We ran DFT-PBEsol on RuRhAu2 (I-4m2) and found that its Debye temperature from elastic constants is 280.8 K.

We ran PET-OMAD-S+D3(BJ) (machine-learned potential) on Mg₃AsBr₃ (Pm, no. 6) (remark: doubtful: it relaxed to a cell whose proportions differ from the given one's by over 8%; without LO-TO splitting) and found that its maximum zone-center phonon frequency (no LO-TO splitting) is 379 cm-1.

We ran revPBE0 on GaAl₆P₆As (R3m, no. 160) (remark: without LO-TO splitting) and found that its maximum zone-center phonon frequency (no LO-TO splitting) is 491 cm-1.

When AuNbF₆ (Fm3̄m, no. 225) is calculated with DFT (LDA) (remark: doubtful), the hole effective mass (harmonic mean over directions) is 1.532 mₑ.

We ran DFT-r2SCAN on LiLuC₂O₆ (R3̄, no. 148) (+1.6% uniaxial strain along [0001]) and found that its strain energy is 0.696 meV/atom and its stress along the uniaxial loading direction (positive for tension) is 1.337 GPa.

When Mo₄W₅ (P3̄m1, no. 164) is calculated with optB88-vdW, the volume per atom is 16.0 Å^3/atom.

When Ga₃AlP₂As₂ (Fmm2, no. 42) is calculated with DFT-PBEsol (remark: doubtful), the mean high-frequency relative permittivity is 11.10 and the zero-frequency electronic refractive index (directional average) is 3.331.

When Cs₂PbF₂Cl₂ (I4/mmm, no. 139) is calculated with WC, the theoretical direct band gap is 3.301 eV.

When WNbMoAl (P4mm, no. 99) is calculated with HSEsol, the theoretical bandgap is 0.00 eV.

When AgYTe₂ (R3m, no. 160) is calculated with DFT-HSE06, the volume per atom is 37.5 Å^3/atom.

We ran SCAN+rVV10 on Mg₂ZnCdSe₄ (I4̄, no. 82) and found that its volume per atom is 25.6 Å^3/atom.

When RbBrCl₂ (R3̄m, no. 166) is calculated with HISS, the theoretical bandgap is 4.41 eV.